First-principles data

1. H-saturated Si(001)-(2×1) with in-plane strain ε_xx = ε_yy = −3.0%, neutral Ga atom on Si's site, 2.22 nm² cell: r2SCAN+rVV10 (remark: this method missed its lab check) segregation energy from the ninth atomic layer to the top atomic layer (negative if favourable) 0.01 eV, energy to move the atom from the ninth to the second atomic layer, negative if favourable 0.05 eV, energy to move the atom from the ninth to the third atomic layer in the trough between dimer rows, negative if favourable -0.15 eV, E_seg(9→3, under a dimer row), negative if favourable 0.15 eV, segregation energy, ninth to fourth atomic layer between the dimer rows, negative values favorable -0.09 eV, ΔE_seg, 9th-to-4th-layer under-row site, negative = favorable 0.17 eV
2. H/Si(001)-(2×1) with ε∥ = −1.5%, neutral S atom on Si's site, 2.29 nm² cell: rev-vdW-DF2//r2SCAN+rVV10 (remark: r2SCAN+rVV10 missed its lab check; includes a rearrangement of the surface) segregation energy from the ninth to the top atomic layer, negative if favourable -0.48 eV, energy change on moving the atom from the ninth to the third layer, beneath a dimer row -0.40 eV
3. clean (001) surface of germanium with 2×1 periodicity, neutral Te atom on Ge's site, 1.28 nm² cell: r2SCAN+rVV10 (remark: this method missed its lab check; includes a rearrangement of the surface; may include the trapping of the dopant's carrier) segregation energy from the ninth to the top atomic layer, negative if favourable -3.27 eV
4. clean diamond(001)-(2×1) surface, neutral P atom on C's site, 1.01 nm² cell: HSE06-D3(BJ)//r2SCAN+rVV10 (remark: r2SCAN+rVV10 missed its lab check; a carrier lies partly on the slab's underside; includes a rearrangement of the surface; its electronic state is in doubt; the reference's carrier lies at the surface, so it depends on that one's depth) segregation energy from the ninth to the top atomic layer, negative if favourable -6.02 eV, energy change on moving the atom from the ninth to the third layer, beneath a dimer row -1.76 eV
5. Br-covered Si(001)-2×1, neutral Bi atom on Si's site, 2.36 nm² cell: rev-vdW-DF2//r2SCAN+rVV10 (remark: r2SCAN+rVV10 missed its lab check) segregation energy from the ninth to the top atomic layer, negative if favourable -0.60 eV, E_seg, 9th → 2nd layer (negative if favorable) -0.25 eV, E_seg, 9th → 3rd layer, between dimer rows (negative if favorable) -0.14 eV, energy change on moving the atom from the ninth to the third layer, beneath a dimer row 0.02 eV, fourth-layer segregation energy between the dimer rows, referenced to the ninth layer, negative if favourable -0.18 eV, E(layer 4, under a dimer row) − E(layer 9) 0.11 eV
6. H-covered Ge(001)-2×1, neutral Al atom on Ge's site, 1.28 nm² cell: HSE06-D3(BJ)//r2SCAN+rVV10 (remark: r2SCAN+rVV10 missed its lab check) segregation energy from the ninth to the top atomic layer, negative if favourable 0.09 eV, E_seg, 9th → 2nd layer (negative if favorable) 0.09 eV, E_seg, 9th → 3rd layer, between dimer rows (negative if favorable) -0.20 eV, energy change on moving the atom from the ninth to the third layer, beneath a dimer row 0.31 eV, fourth-layer segregation energy between the dimer rows, referenced to the ninth layer, negative if favourable -0.05 eV, E(layer 4, under a dimer row) − E(layer 9) 0.20 eV
7. bare Si(001)-(2×1) surface, biaxial strain +3.0%, neutral Sb atom on Si's site, 2.51 nm² cell: r2SCAN+rVV10 (remark: this method missed its lab check; a bare dimer is flat rather than buckled in some state; a structure isn't fully relaxed; on this stretched face a flat dimer may be lower; the reference has a trapped carrier, so it depends on that one's depth) segregation energy from the ninth to the top atomic layer, negative if favourable -1.50 eV, energy change on moving the atom from the ninth to the third layer, beneath a dimer row -0.08 eV
8. bare Si(001)-(2×1) surface, biaxial strain −3.0%, neutral N atom on Si's site, 2.22 nm² cell: r2SCAN+rVV10 (remark: this method missed its lab check; includes a rearrangement of the surface) segregation energy from the ninth to the top atomic layer, negative if favourable -2.20 eV, E_seg, 9th → 3rd layer, between dimer rows (negative if favorable) 0.07 eV, energy change on moving the atom from the ninth to the third layer, beneath a dimer row -1.33 eV, fourth-layer segregation energy between the dimer rows, referenced to the ninth layer, negative if favourable -0.01 eV, E(layer 4, under a dimer row) − E(layer 9) -1.41 eV, sixth-layer segregation energy, referenced to the ninth layer, negative if favourable -0.03 eV